DFT results

Crystal & Symmetry & Method & Mean electron effective mass [m_e] \\
\hline
In2SeS & P3m1 & PBE+D3 & 0.10 \\
orthorhombic Li2Ag2SO & No. 71 & PBE & 0.35 \\